DFT results

Sn2Si4C5Ge (space group Pm), +1.2% [100] uniaxial strain / r²SCAN / lattice constant a: 4.651 Å / lattice constant b: 3.176 Å / lattice constant c: 10.82 Å / density: 5.015 g/cm³ / mean distance to the nearest neighbour: 1.989 Å / shortest distance from Sn to its first shell of neighbours: 2.120 Å